DFT results

At the LDA level, orthorhombic ZnHg3Te4 in Amm2 shows a theoretical band gap of 0.00 eV.